Calculated properties

Ga$_3$AlN$_2$P$_2$ (space group #156), (11-20)-plane biaxial strain: -1% | PET-OMat-S (machine-learned potential) | energy relative to the unstrained cell 2.239 meV/atom | mean in-plane stress, positive in tension -2.271 GPa
tetragonal LaOF (space group P4/nmm), -2.4% uniaxial strain along [110] | PBE+D3 | energy relative to the unstrained cell 5.203 meV/atom | uniaxial stress, positive in tension -4.311 GPa